Calculated properties

| Formula | Space group | Method | Remark | Formation energy [eV/atom] |
|---|---|---|---|---|
| orthorhombic Ag2CdGeSeTe3 | Ama2, orthorhombic | LDA | doubtful: it includes the strain energy of another functional's geometry | -0.1 |